{"compound": "CdHgMgSe₃", "space_group": "P4̄m2, No. 115", "method": "DFT (PBEsol)", "formation energy per atom [eV/atom]": -0.7}